Simulation summary

1. ordered Sc0.75Ga0.25N (R-3m): PBE calculated minimum direct band gap 1.595 eV
2. ordered InAs0.5P0.5 (P-4m2), biaxially strained by +2.4% in the (001) plane, cell otherwise fixed: r2SCAN min. optical phonon freq. at Γ (imag. as negative) 64.80 1/cm